DFT results

Compound  Space group  Theory  Result
Ta₃Al₂N  P4₁32, No. 213  r²SCAN  imaginary part of the interband dielectric function at 0.5 eV 106; imaginary part of the interband dielectric function at 0.75 eV 50; imaginary part of the interband dielectric function at 1 eV 42; imaginary part of the interband dielectric function at 1.25 eV 30; imaginary part of the interband dielectric function at 1.5 eV 22; imaginary part of the interband dielectric function at 2 eV 24
BaCaNi3  P3m1  r2SCAN+rVV10  imaginary part of the interband dielectric function at 3 eV 7.9; imaginary part of the interband dielectric function at 5 eV 3.3
Ba₂IrN₂  I4/mmm, No. 139  r²SCAN  imaginary part of the interband dielectric function at 3 eV 7.5; imaginary part of the interband dielectric function at 5 eV 3.6
Zr₅SnSi₂  I4/mcm, No. 140  r²SCAN  imaginary part of the interband dielectric function at 0.5 eV 91; imaginary part of the interband dielectric function at 0.75 eV 46; imaginary part of the interband dielectric function at 1 eV 26; imaginary part of the interband dielectric function at 1.25 eV 17; imaginary part of the interband dielectric function at 1.5 eV 16; imaginary part of the interband dielectric function at 2 eV 17